Simulation summary

NaLiCu2TiSe4 in P-42m
functional: DFT-PBE
remark: doubtful
directionally averaged hole effective mass (harmonic mean): 0.702 m_e

GaBAsSb in R3m
functional: PBE+D3(BJ)
directionally averaged hole effective mass (harmonic mean): 0.147 m_e

In4AlGaP3As3 in Cm
functional: TPSS
directionally averaged hole effective mass (harmonic mean): 0.095 m_e
ΔE_mix vs. Cm In4Ga2P3As3 and Cm In4Al2P3As3: 0.469 meV per atom

CsTlP2S6 in Imm2
functional: DFT-PBE
remark: doubtful
directionally averaged hole effective mass (harmonic mean): 1.309 m_e

SiGe3N4O2 in P1
functional: DFT-PBE
remark: doubtful
directionally averaged hole effective mass (harmonic mean): 2.524 m_e

SnZnSe2 in R3m
functional: GLLB-SC
directionally averaged hole effective mass (harmonic mean): 0.412 m_e

W3S4Se2 in Cm
functional: PBE+D3(BJ)
directionally averaged hole effective mass (harmonic mean): 0.680 m_e

GaAl5Sb3As3 in Pm
functional: DFT-PBEsol
directionally averaged hole effective mass (harmonic mean): 0.154 m_e
ΔE_mix vs. Pm GaAl5Sb6 and Pm GaAl5As6: 32.80 meV per atom

Al2AsSb in R3m
functional: DFT (LDA)
directionally averaged hole effective mass (harmonic mean): 0.199 m_e
Voigt–Reuss–Hill shear modulus: 34.68 GPa
E_Hill: 88.17 GPa
stiffness matrix element C11: 115.9 GPa
stiffness matrix element C12: 40.23 GPa

In2GaSe3 in P1
functional: DFT (LDA)
directionally averaged hole effective mass (harmonic mean): 0.121 m_e

MgCdIn4O8 in F-43m
functional: revPBE+D3(BJ)
remark: doubtful
directionally averaged hole effective mass (harmonic mean): 7.449 m_e

Hf3Ge3N4O6 in Amm2
functional: DFT-PBE
remark: doubtful
directionally averaged hole effective mass (harmonic mean): 0.822 m_e